Calculated properties

We ran HSE06+D3(BJ) on ZrOHI [R-3m] (on the lattice of ThOHI) and found that its calculated band gap Eg is 3.4 eV.

In experiments on unstrained PdIn (B2, Pm-3m), the band gap is 0 eV (a metal, no gap). When PdIn [P6_3/mmc] (at the lattice parameters of AuIn) is calculated with LDA (VWN), the calculated band gap Eg is 0.0 eV.